Simulation summary

compound & space group & theory & V/N [Å^3/atom] \\
\hline
TaNbP2 & P3m1 & PET-OMAD-S (machine-learned potential) & 16.0 \\
Y$_{2}$MnIrPb$_{2}$ intermetallic & P-4m2 & RPBE & 24.8 \\